Calculated properties

| Compound | Space group | Theory | Remark | Result | observed |
|---|---|---|---|---|---|
| WNBr₃ | P1̄ | HSE06 | - | calculated minimum vertical gap between the valence and conduction bands 2.21 eV; calculated band gap with SOC 2.10 eV; calculated smallest direct gap including spin–orbit coupling (SOC) 2.18 eV | - |
| double perovskite barium gadolinium niobate | I4/m | HSE06 | - | calculated minimum vertical gap between the valence and conduction bands 4.57 eV | - |
| CsTl2Sn2Cl7 | Imm2 | HSE06 | - | calculated minimum vertical gap between the valence and conduction bands 2.79 eV; calculated band gap with SOC 2.63 eV; calculated smallest direct gap including spin–orbit coupling (SOC) 2.63 eV | - |
| ZnAlBS₄ | I4̄ | HSE06 | - | calculated minimum vertical gap between the valence and conduction bands 4.11 eV; calculated band gap with SOC 4.07 eV | - |
| CaPb₂Br₆ | R3̄m | HSE06 | - | calculated minimum vertical gap between the valence and conduction bands 3.52 eV; calculated band gap with SOC 2.95 eV; calculated smallest direct gap including spin–orbit coupling (SOC) 2.95 eV | - |
| CaMgMnO₄F | C2/c | HSE06 | - | calculated minimum vertical gap between the valence and conduction bands 3.59 eV | - |
| In₂F₃ | P1̄ | HSE06 | - | calculated minimum vertical gap between the valence and conduction bands 1.46 eV; calculated band gap with SOC 0.77 eV | - |
| Sr₂AcPaO₆ | P2₁/c | HSE06 | - | calculated minimum vertical gap between the valence and conduction bands 5.47 eV; calculated band gap with SOC 4.87 eV; calculated smallest direct gap including spin–orbit coupling (SOC) 5.01 eV | - |
| Ba₂Mg₁₂Si₇ | P6̄ | HSE06 | - | calculated minimum vertical gap between the valence and conduction bands 0.22 eV; calculated band gap with SOC 0.18 eV; calculated smallest direct gap including spin–orbit coupling (SOC) 0.22 eV | - |
| ZnSb₂O₃Cl₂ | Pnma | HSE06 | - | calculated minimum vertical gap between the valence and conduction bands 5.02 eV; calculated band gap with SOC 4.95 eV; calculated smallest direct gap including spin–orbit coupling (SOC) 4.98 eV | - |
| ordered Mg₀.₅Zn₀.₅TiO₃ | R3 | HSE06 | - | calculated minimum vertical gap between the valence and conduction bands 5.03 eV; calculated band gap with SOC 4.97 eV | - |
| BaTcH₉ | P6₃/mmc | r2SCAN | - | calculated minimum vertical gap between the valence and conduction bands 3.84 eV | - |
| lanthanum magnesium titanate | R3̄ | HSE06 | - | calculated minimum vertical gap between the valence and conduction bands 5.02 eV; calculated band gap with SOC 4.96 eV | - |
| NaBaInSe3 | Cmcm | HSE06 | - | calculated minimum vertical gap between the valence and conduction bands 1.99 eV; calculated band gap with SOC 1.89 eV | - |
| PbInSeI | R3m | HSE06 | - | calculated minimum vertical gap between the valence and conduction bands 0.99 eV; calculated band gap with SOC 0.44 eV; calculated smallest direct gap including spin–orbit coupling (SOC) 0.58 eV | - |
| Eu₂(C₂O₄)(HPO₃)₂·4H₂O | P1̄ | HSE06 | - | calculated minimum vertical gap between the valence and conduction bands 3.29 eV | - |
| americium trichloride | P6₃/m | HSE06 | - | calculated minimum vertical gap between the valence and conduction bands 2.70 eV | - |
| C₂H₂AgN₃ | P1̄ | HSE06 | - | calculated minimum vertical gap between the valence and conduction bands 5.01 eV; calculated band gap with SOC 4.93 eV | - |
| GdTbO₂S | P3m1 | HSE06 | 4f levels left out | calculated minimum vertical gap between the valence and conduction bands 4.26 eV | - |
| NaTlFe₂Cl₈ | C2/m | HSE06 | - | calculated minimum vertical gap between the valence and conduction bands 3.38 eV; calculated band gap with SOC 3.31 eV | - |
| KSb₄F₁₃ | I4̄ | HSE06 | - | calculated minimum vertical gap between the valence and conduction bands 6.34 eV; calculated band gap with SOC 6.07 eV; calculated smallest direct gap including spin–orbit coupling (SOC) 6.28 eV | - |
| CaZn3V4O12 | P-1 | HSE06 | - | calculated minimum vertical gap between the valence and conduction bands 2.20 eV | - |
| RuSe2 | Pnnm | HSE06 | - | calculated minimum vertical gap between the valence and conduction bands 1.98 eV; calculated band gap with SOC 1.37 eV | RuSe2 (Pa-3): band gap 0.9 eV |
| Cs₅NbS₄Br₂ | Amm2 | HSE06 | - | calculated minimum vertical gap between the valence and conduction bands 3.68 eV; calculated band gap with SOC 3.61 eV | - |
| LiPuSn2Se4 | P2/m | HSE06 | - | calculated minimum vertical gap between the valence and conduction bands 1.16 eV | - |
| manganese(II) carbonate | P2/c | HSE06 | - | calculated minimum vertical gap between the valence and conduction bands 5.37 eV | - |
| Tl₂CeS₂Br₂ | I4/mmm | HSE06 | - | calculated minimum vertical gap between the valence and conduction bands 1.64 eV; calculated band gap with SOC 1.47 eV; calculated smallest direct gap including spin–orbit coupling (SOC) 1.47 eV | - |
| AlRhO4 | I41md | HSE06 | - | calculated minimum vertical gap between the valence and conduction bands 0.93 eV | - |
| PtUSe₄ | P2/m | HSE06 | - | calculated minimum vertical gap between the valence and conduction bands 0.81 eV | - |
| Sr2AlO3Cl | P4/nmm | HSE06 | - | calculated minimum vertical gap between the valence and conduction bands 6.17 eV; calculated band gap with SOC 5.40 eV | - |
| C₁₂H₁₆Cl₄N₂O₆Pt | P1̄ | HSE06 | - | calculated minimum vertical gap between the valence and conduction bands 2.63 eV; calculated band gap with SOC 2.33 eV; calculated smallest direct gap including spin–orbit coupling (SOC) 2.35 eV | - |
| BaN | C2/m | HSE06 | - | calculated minimum vertical gap between the valence and conduction bands 1.31 eV | - |